Calculations on a surface Co atom (bonded to 9 Co, and to O of the adsorbate; 0.1 Å above the adsorbate-free surface's top heavy atom; one of 3 alike) beside intact adsorbed OH on adsorbate-free Co(0001) (θ = 1.19 nm⁻²) with r²SCAN ΔSCF on r²SCAN+rVV10 geometries (remark: about the mean of a spin-split line) yield a binding energy offset of the cobalt 2p3/2 photoemission peak from the substrate's own peak of -0.09 eV, an initial-state component of the Co 2p3/2 binding energy shift with respect to the substrate line of -0.14 eV and a final-state term of ΔE_B(Co 2p3/2) relative to the substrate peak of 0.05 eV.